First-principles data

Calculations on the Ni_i defect in monoclinic hafnium(IV) oxide (charge +1, spin 1/2, about Ci symmetry, nucleus: Hf with 7 O at 2.04 to 2.25 Å, 3.78 Å from the atom with the most spin, mean of 2 alike) with PBEsol on HSE06 geometries (remark: hardly checked against measurements for such a metal; the isotropic part lacks core polarization) yield an A_iso(¹⁷⁷Hf) of 1.28 MHz and a ¹⁷⁷Hf anisotropic hyperfine parameter b (A∥ = a + 2b) of 0.50 MHz.